Computed values

Ni₃Th₃Sb₄ (I-43d), (110) surface by DFT (r2SCAN) (remark: on (110), nearest to Ni) -> r²SCAN co-adsorption energy of adjacent CH₄ fragments 0.19 eV